Computed values

According to LC-ωPBE, GaAlSrGe₂O₈ (P3) (remark: doubtful: it includes the strain energy of another functional's geometry) has an alloy formation enthalpy from the P-3 parent compounds SrAl₂Ge₂O₈ and SrGa₂Ge₂O₈ of 1.273 meV/atom.